First-principles data

We ran PBEsol at r2SCAN's lattice on the Al<sub>Si</sub>-C<sub>i</sub> associate in 4H-SiC (4H polytype, charge -1, Cs symmetry, local vibrational mode: the highest of 2, mainly a stretch of C-C) and found that its harmonic frequency ω is 1527 cm-1. When the reaction OctSH → C8H17S* + H* (by S-H scission; OctSH = 1-octanethiol) on clean ruthenium (0001) surface (1.57 nm² surface unit cell, gas-phase pressure of 10 Pa) is calculated with transition-state theory on r2SCAN+rVV10 (remark: this method missed its lab check on sticking probabilities; an upper limit; no saddle was found), the base-10 logarithm of the reactive sticking coefficient, 250 °C is 0.0. We ran HSE06-D3(BJ)//r2SCAN+rVV10 on the reaction AlH* + 2 F* → Al vacancy + AlHF2(g) at a top Al atom (originally bonded to 5 F) on α-phase AlF<sub>3</sub>(11-20) (surface unit cell of 1.39 nm²) (remark: not checked against measurements) and found that its etch product desorption energy is 3.79 eV. We ran RPBE//rev-vdW-DF2 on the decomposition of chemisorbed or physisorbed SiI<sub>3</sub>CH<sub>2</sub>CHCH<sub>2</sub> to surface-bound SiI<sub>2</sub>CH<sub>2</sub>CHCH<sub>2</sub> and I on Ni/Si-terminated NiSi(111) (remark: not checked against measurements) and found that its reaction energy relative to isolated adsorbed species, without coadsorbate interactions is -1.47 eV. When a supported Ag_2 cluster on bare ZrN(100) (most stable of the structures adsorbed flat) is calculated with r2SCAN+rVV10, the minimum intra-cluster Ag-Ag bond length is 2.78 angstrom, the closest contact with a surface Zr atom is 3.02 angstrom, the sum of the Bader charges of the cluster atoms is -1.02 e, the sum of the Hirshfeld spin moments of the cluster atoms is 0.0 μB and the cluster adhesion energy referenced to the unrelaxed gas-phase cluster in its supported shape (positive means bound) is 2.81 eV. When the gas-phase dissociative electron attachment e⁻ + LiCp → Li⁻ + Cp is calculated with CCSD(T)//ωB97X-D3(BJ) (remark: not checked against measurements), the reaction threshold energy from thermochemistry at 0 K is 3.08 eV. When the gas-phase reaction AlH3(NMe3) + NH3 → AlH2(NH2)(NMe3) + H2 is calculated with PBE0-D3(BJ) (remark: not checked against measurements), the ΔrH(298 K) is -61.0 kJ/mol and the reaction entropy ΔS<sub>r</sub> (298 K, 1 bar) is -21 J/(mol K). When F<sub>As</sub> in zinc-blende GaAs (charge +1, spin 1/2, about Cs symmetry, nucleus: As with 4 Ga at 2.44 to 2.46 Å, 2.45 Å from the atom with the most spin, mean of 2 alike) is calculated with HSE06 (remark: this charge is never the stable one; the isotropic part lacks core polarization; in a test radical the isotropic part was over 25% off the all-electron value), the ⁷⁵As isotropic hyperfine coupling constant a<sub>iso</sub> is 74.8 MHz and the ⁷⁵As dipolar hyperfine coupling A<sub>dip</sub> (A∥ = A<sub>iso</sub> + 2A_dip) is 17.6 MHz. When the gas-phase dissociative ionization e⁻ + NiF3 → NiF2⁺ + F + 2 e⁻ is calculated with CCSD(T)//ωB97X-D3(BJ) (remark: not checked against measurements), the reaction threshold energy from thermochemistry at 0 K is 14.04 eV. When an In atom (bonded to 5 O at 2.07 to 2.17 Å) (the lower in coupling of 2 such) in amorphous phase of In-Ga-Zn-O with 5:1:3 cation stoichiometry (undefected host, quenched structure no. 4) is calculated with r2SCAN (remark: such values missed their lab check, which had only other elements; a learned potential made the glass; the sign means little, as η is near 1), the nuclear quadrupole interaction constant C_Q(¹¹⁵In) is 195 MHz and the η (EFG) is 0.93. We ran rev-vdW-DF2 on the Si-terminated (210) surface of TiSi (indexed with b < c < a) with a layer of adsorbed Br atoms (0.97 nm² surface supercell) and found that its eΦ at an adsorbate coverage of 6.2 per nm² is 5.24 eV, its adsorbate Bader charge, averaged over the adlayer, at 6.2 adsorbates/nm² is -0.52 e, its eΦ at an adsorbate coverage of 7.2 per nm² is 5.35 eV, its adsorbate Bader charge, averaged over the adlayer, at 7.2 adsorbates/nm² is -0.51 e, its eΦ at an adsorbate coverage of 8.2 per nm² is 5.12 eV and its adsorbate Bader charge, averaged over the adlayer, at 8.2 adsorbates/nm² is -0.50 e. When wurtzite ZnO with Mg on 16.7% of the cation sites ((0001) film at 0% biaxial strain, one quasi-random Zn40Mg8O48 cell, lowest unconstrained path found for polarization reversal in 48 formula units) is calculated with HSE06 on r2SCAN+rVV10 geometries (remark: not checked against measurements), the ΔE<sub>sw</sub> (switching barrier) is 54.5 meV per formula unit. When the reaction OH* + EtOH → OEt* + H2O (EtOH = ethanol) on a-SiO<sub>2</sub> (4.1 OH/nm²) (1.45 nm² surface unit cell, gas-phase pressure of 10 Pa) is calculated with transition-state theory on ωB97M-V//r2SCAN+rVV10 (remark: r2SCAN+rVV10 missed its lab check on sticking probabilities; a higher saddle may lie on the way; one patch of a glass that a learned potential made; the saddle covers only part of the step; the slab has a lower form), the log10(net TOF / s⁻¹) at 150 °C, without competing reactions is -6.4, the log10(net TOF / s⁻¹) at 250 °C, without competing reactions is -5.4, the log10(net TOF / s⁻¹) at 350 °C, without competing reactions is -4.7 and the log10(net TOF / s⁻¹) at 450 °C, without competing reactions is -4.2. We ran ωB97M-V//ωB97X-D3(BJ) on gaseous Ga(OtBu) (name: (tert-butoxo)gallium) (remark: not checked against measurements) and found that its AIE is 8.78 eV. We ran r2SCAN-D4//ωB97X-D3(BJ) on the gas-phase dissociative electron attachment e⁻ + THF → C4H7O⁻ (SMILES [CH]1CCCO1) + H (parent molecule: tetrahydrofuran) (remark: not checked against measurements) and found that its reaction threshold energy from thermochemistry at 0 K is 4.01 eV. When an O atom (neighbours Ga at 1.88 Å (which has 5 O), Zn at 1.99 Å (4 O), In at 2.09 Å (5 O)) in amorphous phase of In-Ga-Zn-O with 2:1:2 cation stoichiometry (melt-quench model no. 1, without defects, 1 eV smearing, energy calibration from the experimental ZnO peak position) is calculated with r2SCAN with half a core hole (remark: such values missed their lab check; a learned potential made the glass), the O K-edge onset energy (σ = 0.25 Mb) is 531.41 eV, the spectral centroid E<sub>c</sub> of the oxygen K-edge absorption in the range 528 to 548 eV is 538.64 eV, the O K-edge XAS peak position (1st of 2 peaks) is 535.4 eV and the absorption peak position E<sub>peak</sub> at the O K edge (peak 2 of 2) is 542.5 eV. We ran HSE06 on r2SCAN geometries on a Zn atom (bonded to 3 O; to 4 O without the defect; 2.89 Å from the defect) at interstitial H (charge -1; as H on metal; nearest metals Ga at 1.5 Å, Zn at 2.2 Å, Zn at 2.3 Å, Zn at 2.9 Å and Zn at 3.4 Å) in amorphous ternary oxide containing gallium and zinc in a mole ratio of 1 to 2 (remark: such values missed their lab check; a learned potential made the glass; usually not the lowest form at this charge) and found that its ⁶⁷Zn C_Q is 46.6 MHz. When the reaction Si-H + HF → Si-F + H2 of one molecule with one Si-H bond in amorphous SiCN:H dielectric whose H atomic fraction is 21% (represented by Si<sub>46</sub>N<sub>32</sub>C<sub>26</sub>H<sub>28</sub>) (at one 1.49 Å bond picked for a low transition state, with the attacked Si bonded to 1 H, 1 N and 2 C, and the leaving H to 1 Si, at the transition state) is calculated with r2SCAN+rVV10 (remark: the glass is a bond-switching model; other bonds change too; the highest of 2 saddles; a higher saddle may lie on the way), the imag. freq. (rest of host fixed) is 282 cm-1, the Si···H separation of the attacked centre and the leaving atom is 1.83 angstrom, the Si(attacked)–F(molecule) distance is 3.60 angstrom, the distance of the transferred hydrogen atom from the molecule's fluorine atom is 1.29 angstrom and the distance between the leaving H and the transferred H is 0.90 angstrom. When initially clean NiAl(110) after adsorption of 17.3 H atoms per nm² (surface unit cell of 0.92 nm²) is calculated with RPBE//r2SCAN+rVV10 (remark: r2SCAN+rVV10 missed its lab check on level shifts), the Φ is 4.33 eV and the work-function difference, modified minus unmodified surface is -0.29 eV. When an isolated system of one neutral magnesium atom and one neutral bismuth atom (lowest-energy state found, zero impact parameter, as a function of c.m. collision energy) is calculated with scalar-relativistic CCSD(T) (remark: not checked against measurements), the minimum internuclear distance at a collision energy of 300 eV is 0.819 angstrom, the minimum internuclear distance at a collision energy of 1000 eV is 0.571 angstrom and the minimum internuclear distance at a collision energy of 3000 eV is 0.3942 angstrom. We ran transition-state theory on HSE06-D3(BJ)//r2SCAN+rVV10 on the reaction SbH3(g) → SbH2* + H* (dissociative adsorption) at the two atoms of one dimer (bare Si and bare Si) on otherwise Cl-covered Si(001)-2×1 (2.36 nm² cell) (remark: r2SCAN+rVV10 missed its lab check on barriers) and found that its decadic logarithm of the unimolecular rate constant (s⁻¹) for reaction of the adsorbed complex at 400 °C is 9.6, its decadic logarithm of the unimolecular rate constant (s⁻¹) for reaction of the adsorbed complex at 600 °C is 10.3, its decadic logarithm of the unimolecular rate constant (s⁻¹) for reaction of the adsorbed complex at 800 °C is 10.8 and its decadic logarithm of the unimolecular rate constant (s⁻¹) for reaction of the adsorbed complex at 1000 °C is 11.1. When the gas-phase dissociation Ta(NtBu)H2 → Ta(NtBu)H + H is calculated with CCSD(T)//ωB97X-D3(BJ) (remark: not checked against measurements; a ground state's spin is unsure; lacks the spin-orbit correction), the bond dissociation energy D_0 is 3.31 eV. When PCl3 adsorbed on amorphous Al2O3 with 7.2 OH per nm² (1.11 nm² cell) is calculated with transition-state theory on rev-vdW-DF2//r2SCAN+rVV10 (remark: not checked against measurements; includes a surface proton's move; one patch of a glass that a learned potential made; the slab has a lower form), the E<sub>a</sub>(molecular desorption, 250 °C) in the Arrhenius rate law is 0.55 eV, the log10 k<sub>des</sub> (k<sub>des</sub> in s⁻¹) for desorption of the intact molecule at 150 °C is 10.3, the log10 k<sub>des</sub> (k<sub>des</sub> in s⁻¹) for desorption of the intact molecule at 250 °C is 11.6, the log10 k<sub>des</sub> (k<sub>des</sub> in s⁻¹) for desorption of the intact molecule at 350 °C is 12.4 and the log10 k<sub>des</sub> (k<sub>des</sub> in s⁻¹) for desorption of the intact molecule at 450 °C is 13.0. When interstitial O in amorphous In-Zn oxide (In:Zn = 1:3) (at a site where it rests at charge 0 as a peroxide ion, with O bonded to Zn at 2.08 Å, In at 2.27 Å, and O bonded to Zn at 2.02 Å, Zn at 2.02 Å, Zn at 2.05 Å, Fermi level at the conduction band minimum, against ½O2) is calculated with r2SCAN (remark: a learned potential made the glass; not checked against measurements, and a related check on crystals missed; a single hole may be bound too weakly; one site in one model; includes a lasting rearrangement of the glass), the ΔE<sub>f</sub> (charge -1) is 0.63 eV.